interstitial F in a TiN(001)/m-HfO$_{2}$(010)/TiN(001) stack with an excess of 7.5 O per nm², N = 9.4×10¹³ cm⁻², 0.6 Å from the electrode's outermost plane at interface 1 by LAK (remark: one site in one model; includes a wider rearrangement of the stack; not checked against measurements) => defect formation energy at the electrode Fermi level, referenced to F$_{2}$ molecules -2.68 eV